LAK ΔSCF on r²SCAN geometries predicts that an In atom (neighbours O at 2.10, 2.11, 2.12, 2.14, 2.15 and 2.51 Å; nearest metal Zn at 3.09 Å; 3.1 Å from the defect) at interstitial H (charge +1; as a hydroxyl; nearest metals In at 2.5 Å, In at 2.7 Å, Ga at 2.7 Å, Ga at 2.9 Å and In at 3.1 Å) in InGaZnO$_4$ (amorphous) (remark: not checked against measurements; a learned potential made the glass; without the cell's charged background, about 0.2 eV higher per unit of positive charge) has an In 3d core-level binding energy shift relative to the In average in the defect-free film of 0.04 eV.